DFT results

compound  symmetry  case  method  result
BaCeO3  Imma  (001) surface  r²SCAN  surface energy 0.92 J/m²
tetragonal Hf2GeSi3  #119  -  r²SCAN  bulk modulus 132 GPa
Pr3NiCl3  I4132  -  r2SCAN+rVV10  volume 27.6 Å³ per atom
Sm2MnScO6  P-1  -  r2SCAN+U  shear modulus 81 GPa; Young's modulus 211 GPa